Calculated properties

WC gives BaSrPt2Ge6 (space group Amm2) (remark: doubtful: it includes the strain energy of another functional's geometry) a formation energy from the elements of -0.71 eV/atom. PET-MAD-S 1.6 (machine-learned potential) gives ZnSiN2 (space group R3m) a Hill-averaged shear modulus G_H of 99.13 GPa, a Hill-averaged Young's modulus of 252.6 GPa, a C11 of 349.4 GPa, a C12 of 114.2 GPa, a C13 of 95.08 GPa and a C33 of 368.9 GPa. r2SCAN predicts that monoclinic Nb₃HfSi₂Ge₂ (space group No. 6) (sheared by +2.4% between the [001] and [010] axes) has an average nearest-neighbour interatomic distance of 2.538 Å, a shortest Hf nearest-neighbour distance of 2.634 Å and a longest Hf–X distance (X = first-shell neighbor) of 2.773 Å. r2SCAN gives rhombohedral Zn₂CdMgO₄ (space group No. 160) (uniaxially strained by -2% along [0001]) a unit-cell parameter a of 3.312 Å, a lattice parameter c of 32.28 Å, a mass density of 5.385 g/cm^3, an average nearest-neighbour interatomic distance of 1.978 Å, a shortest Mg nearest-neighbour distance of 1.949 Å and a longest Mg–X distance (X = first-shell neighbor) of 1.992 Å.